With r²SCAN+rVV10, we obtain for Cu$_{2}$TlAs (No. 122) a ΔE$_{f}$ of 0.19 eV/atom.
Calculations on BaPtCd (No. 216) with r²SCAN+rVV10 (remark: the crystal is unstable) yield a reaction energy for release of solid Cd of -0.23 eV per Cd atom.
Calculations on a (111) slab of WMo$_{2}$B$_{2}$ (No. 65) with r²SCAN yield a γ$_{surf}$ of 2.85 J/m².
With r²SCAN, we obtain for BeNi$_{4}$Al$_{6}$SiO$_{16}$ (No. 122) (plane: (0 0 1), along: 1 0 0) a τ$_{ideal}$ on (001) along [100] of 28.2 GPa and a shear strain corresponding to the ideal shear strength of 28 %.
Calculations on CuSn$_{2}$As$_{2}$ (No. 166) with rev-vdW-DF2 yield a magnetization M of 0.00 μB/atom.
With r²SCAN, we obtain for a (010) slab of SrCaScRuO$_{6}$ (No. 4) a γ$_{surf}$ of 1.45 J/m².
With r²SCAN+U, we obtain for ordered Na$_{0.5}$Li$_{1.5}$MoTcO$_{6}$ (No. 201) a magnetization M of 0.00 μB/atom.
Calculations on SrCuO$_{2}$ (No. 131) with r²SCAN+U yield an incompressibility of 125 GPa.